Simulation summary

When ScInF4 in C2/c is calculated with PET-MAD-S 1.6 (machine-learned potential) (remark: without LO-TO splitting), the ω_max(Γ) is 564 1/cm.

We ran DFT-PBEsol on ScGe2NbO6 in Amm2 (remark: without LO-TO splitting) and found that its ω_max(Γ) is 742 1/cm.

We ran DFT-r2SCAN on Zn2Hg2BeSe5 in I-4m2, tetragonal (remark: without LO-TO splitting) and found that its ω_max(Γ) is 472 1/cm.

When Al7CuCa2 in P4mm, tetragonal is calculated with PET-OMAD-S (machine-learned potential) (remark: without LO-TO splitting), the ω_max(Γ) is 383 1/cm.

When Sc2SbBi in P63/mmc (+1.5% biaxial strain in the (0001) plane) is calculated with DFT-r2SCAN (remark: without LO-TO splitting), the ω_max(Γ) is 251 1/cm.

We ran DFT-HSE06 on GaMnV in I4mm, tetragonal (+0.75% strain applied along the [001] axis) (remark: without LO-TO splitting) and found that its ω_max(Γ) is 398 1/cm.

When ordered ZnS0.4Se0.4Te0.2 in I-4m2, tetragonal is calculated with DFT-PBEsol (remark: without LO-TO splitting), the ω_max(Γ) is 301 1/cm.

When Cd2Al2Se5 in P-3m1 is calculated with HSE06+D3 (remark: without LO-TO splitting), the ω_max(Γ) is 472 1/cm.

We ran SevenNet-0 (machine-learned potential) on ordered Mg0.4Cd0.6Se0.6Te0.4 in R3m, rhombohedral (uniaxially strained by -3.6% along [0001], zero transverse strain) (remark: without LO-TO splitting) and found that its ω_max(Γ) is 294 1/cm.

When AuLaS2 in P21/m, monoclinic is calculated with DFT-PBEsol (remark: without LO-TO splitting), the ω_max(Γ) is 391 1/cm.

When Zn5MgSe6 in P3m1, trigonal is calculated with DFT-r2SCAN (remark: without LO-TO splitting), the ω_max(Γ) is 328 1/cm.

When TiAu2 in I4/mmm (+1.2% biaxial strain in the (100) plane) is calculated with MACE-MPA-0 (machine-learned potential) (remark: without LO-TO splitting), the ω_max(Γ) is 195 1/cm.

When AlPtF6 in C2/m, monoclinic is calculated with vdW-DF-cx (remark: without LO-TO splitting), the ω_max(Γ) is 652 1/cm.

When Si2Se3 in R-3m, rhombohedral is calculated with rVV10 (remark: without LO-TO splitting), the ω_max(Γ) is 373 1/cm.

We ran DFT-r2SCAN on LaLu3O6 in R3 (on the lattice of LaY3O6) (remark: without LO-TO splitting) and found that its ω_max(Γ) is 571 1/cm.

When AlTe in Fm-3m, cubic (+1.5% strain applied along the [001] axis) is calculated with PET-OMAD-S (machine-learned potential) (remark: without LO-TO splitting), the ω_max(Γ) is 170 1/cm.